Simulation summary

- hydroxylated monoclinic HfO2(001), with 7.6 bridging OH per nm², reaction O-H* + O-SiH3* → (O)2SiH2* + H2 (later ligand exchange; following O-H* + SiH3(NiPr2) → O-SiH3* + HNiPr2; the grafted Si is bonded to one O of the surface), 1.06 nm² cell: r2SCAN+rVV10 (remark: not checked against measurements; may be largely strain) reaction energy to the separated products 0.10 eV, reaction energy with the products still adsorbed 0.08 eV, volatile by-product desorption energy 0.02 eV
- *NH₃ → *NH₂ + *H over Ir(100): RPBE//rev-vdW-DF2 (remark: not checked against measurements) reaction energy E_rxn, non-interacting separate adsorbates -0.19 eV
- SiH₃Cl* → SiH₂Cl* + H* on the Si-terminated tetragonal MoSi₂(112) surface with 1.8 C₆H₆/nm² preadsorbed, 1.65 nm² cell: RPBE//rev-vdW-DF2 (remark: not checked against measurements; an adsorbed state may be short-lived) reaction energy E_rxn, non-interacting separate adsorbates -0.66 eV
- bixbyite-structure In₂O₃(111) surface hydroxylated with 3.4 bridge-bonded OH per nm², reaction OH* + H2S → SH* + H2O (surface group's replacement), 1.78 nm² cell: HSE06-D3(BJ)//r2SCAN+rVV10 (remark: not checked against measurements; the product isn't quite the equation's) reaction energy with both reactants and products at infinite separation -0.80 eV, energy of the adsorbed products relative to the separated reactants, before desorption -1.20 eV, energy of desorption of the gaseous product 0.40 eV
- hydroxylated wurtzite ZnO(10-10), with 3.0 terminal OH, 3.0 bridging OH and 3.0 H2O per nm², reaction O-H* + MoO2Cl2 → O-MoO2Cl* + HCl (first ligand exchange), 1.34 nm² cell: rev-vdW-DF2//r2SCAN+rVV10 (remark: not checked against measurements; other bonds change too) E_rxn (non-interacting reactants to non-interacting products) -0.34 eV, reaction energy ΔEr before product desorption, referenced to the separated reactants -0.52 eV, volatile by-product desorption energy 0.18 eV
- CH₂C(O)CCHCHC* + O* -> CHC(O)CCHCHC* + OH* on Pt (111): RPBE//rev-vdW-DF2 (remark: not checked against measurements) reaction energy E_rxn, non-interacting separate adsorbates -0.20 eV
- reaction CH₃CH₂I* → CH₂CH₂I* + H* on Mo(110) with 1.1 toluene per nm² preadsorbed, 1.75 nm² cell: optB88-vdW//rev-vdW-DF2 (remark: not checked against measurements; an adsorbed state may be short-lived) reaction energy E_rxn, non-interacting separate adsorbates 0.20 eV
- H loss from SiH₂Cl₂* to give SiHCl₂* and H* on the Si-terminated (111) facet of CoSi₂ already carrying 9.0 Cl adatoms per nm², 1.12 nm² cell: r2SCAN+rVV10//rev-vdW-DF2 (remark: not checked against measurements; the surface itself rearranges; may include a further rebuilding of the surface) reaction energy E_rxn, non-interacting separate adsorbates 0.30 eV
- silicon (100)-(2×1) with a single chlorine on each dimer atom, etch step (*Ge)2(*SiCl)SiCl + Cl(g) → (*Ge)(*SiCl)SiCl2 + *Ge• (Cl• breaking the Si-Ge back bond, from the Si side; Ge in place of two of the site's Si neighbours), 1.18 nm² cell: r2SCAN+rVV10 (remark: not checked against measurements; its electronic state is in doubt; without the halogen atom's spin-orbit coupling) reaction energy relative to the separated reactants -1.59 eV
- bond-breaking step NH₃* → NH₂* + hydrogen adatom on rhodium (211) with a preadsorbed CH₂CHCH₂ density of 2.8 nm⁻², 1.07 nm² cell: RPBE//rev-vdW-DF2 (remark: not checked against measurements) reaction energy E_rxn, non-interacting separate adsorbates 0.18 eV
- the reaction HCOOH* → COOH* + H* on Ru(10-15) precovered with 2.2 tmm per nm², 1.35 nm² cell, tmm: trimethylenemethane: optB88-vdW//rev-vdW-DF2 (remark: not checked against measurements; the layer rearranges into a lower form than its reference; an adsorbed state may be short-lived; the layer has a lower arrangement that the search missed; the search may have missed a lower arrangement of the layer) reaction energy E_rxn, non-interacting separate adsorbates -0.48 eV
- the reaction Ni(tmeda)Cl2* + AlI2* → Ni(tmeda)Cl* + AlClI2* on Al-terminated NiAl(100), tmeda: tetramethylethylenediamine: optB88-vdW//rev-vdW-DF2 (remark: this method puts whole depositions too far uphill; an adsorbate has partly split) reaction energy E_rxn, non-interacting separate adsorbates -0.20 eV
- H₂O* → OH* + H* on Si-terminated HfSi(210) (b < c < a): r2SCAN+rVV10//rev-vdW-DF2 (remark: not checked against measurements) reaction energy E_rxn, non-interacting separate adsorbates -0.48 eV
- fluorinated (111)-oriented bixbyite Y₂O₃ surface with 3.1 × 10¹⁴ bridging F atoms/cm², etch step *YF + HF(g) → *YF-F + H (on 1 O), where F is shared with Y and Y (HF splitting its H-F bond), at a site with one Y that starts bonded to O at 2.21, O at 2.27, O at 2.30, O at 2.32, O at 2.34 and F at 2.40 Å, 1.94 nm² cell: r2SCAN+rVV10 (remark: not checked against measurements) product energy relative to the separated reactants -1.73 eV
- Si₀.₅Ge₀.₅(100)-(2×1), with one F on each dimer atom, etch step (*Si)2SiF2 + F(g) → (*Si)SiF3 + *Si• (F• breaking the Si-Si back bond; once the site has reacted with 1 F2), at a site where one Si atom starts bonded to F at 1.59, F at 1.59, Si at 2.34, Si at 2.35 Å, 1.22 nm² cell: RPBE//r2SCAN+rVV10 (remark: not checked against measurements; its electronic state is in doubt; one random arrangement of the alloy) reaction energy relative to the separated reactants -3.71 eV
- the reaction SiH2* → SiH* + H* on Si/Ti-terminated Ti5Si3(0001): rev-vdW-DF2 (remark: not checked against measurements; the program warned about an electronic state) reaction energy E_rxn, non-interacting separate adsorbates -0.86 eV
- Ge(110) whose top-layer Ge atoms each carry one F, etch step (*Ge)GeF3 + H(g) → *Ge• + GeHF3(g) (H• breaking the last Ge-Ge back bond; once the site has reacted with 2 F2), 1.36 nm² cell: HSE06-D3(BJ)//r2SCAN+rVV10 with a ωB97M-V cluster correction (remark: not checked against measurements; other bonds change too) energy of the separated products relative to the separated reactants -1.85 eV, ΔE from separated reactants to adsorbed products, prior to desorption -2.40 eV, ΔE_des of the gaseous product 0.55 eV
- a-As₂Se₃, reaction As-Se + H2 → As-H + H-Se of one molecule with one As-Se bond, lowest found in a search over such bonds: PBE0-D3(BJ) on r2SCAN+rVV10 geometries (remark: the same calculation in r2SCAN+rVV10 missed its lab check on reaction energies; a learned potential made the glass) net reaction energy E_rxn (reference: molecule in vacuum and empty glass matrix, negative values favorable) -0.10 eV
- fluorinated m-ZrO₂(1̄11) with 18.0 F/nm², ligand transfer F* + SiBr4 → Br* + SiFBr3, which hands Br to a top Zr atom (originally bonded to 5 F and 3 O), 1.33 nm² cell: rev-vdW-DF2//r2SCAN+rVV10 (remark: not checked against measurements; the product has a lower form; the starting site has a lower form; the surface is metastable, as it has a lower form) energy of the separated products relative to the separated reactants 0.70 eV, ΔE_des of the gaseous product 0.64 eV
- amorphous Si2N2O, reaction Si-N + HCl → Si-Cl + H-N of one molecule with one Si-N bond, at one 1.76 Å bond picked as typical, with the attacked Si bonded to 1 O and 3 N, and the leaving N to 3 Si at angles of 134° and 139° to the bond: r2SCAN on r2SCAN+rVV10 geometries (remark: the same calculation in r2SCAN+rVV10 missed its lab check on reaction energies; a learned potential made the glass) net reaction energy E_rxn (reference: molecule in vacuum and empty glass matrix, negative values favorable) 1.71 eV
- CH₃CH₂CHC(ads) → CH₃CHCHC(ads) + H(ads) on Al/Cu-terminated θ-CuAl₂(101): r2SCAN+rVV10//rev-vdW-DF2 (remark: not checked against measurements) reaction energy E_rxn, non-interacting separate adsorbates 0.10 eV
- clean AlN(10-10), reaction Si2H6(g) → SiH3* + SiH3* (dissociative adsorption; SiH3 goes to the N atom and SiH3 to the Al atom) at two top atoms that face each other across a trough (bare Al and bare N), 1.23 nm² cell: HSE06-D3(BJ)//r2SCAN+rVV10 (remark: not checked against measurements; other bonds change too; the product isn't quite the equation's) reaction energy ΔE (separated reactants → product) -2.45 eV
- reaction Zr(N(CH3)2)3(Cp)* → Zr(N(CH3)2)3* + (Cp)* on Al-terminated D023-ZrAl3(110): RPBE//rev-vdW-DF2 (remark: this method puts whole depositions too far uphill) reaction energy E_rxn, non-interacting separate adsorbates -0.85 eV
- reaction Ti(N(CH3)2)3(Cp)* → Ti(N(CH3)2)2(Cp)* + N(CH3)2* on Si-terminated TiSi(210) (axes b < c < a): rev-vdW-DF2 (remark: this method puts whole depositions too far uphill) reaction energy E_rxn, non-interacting separate adsorbates -1.47 eV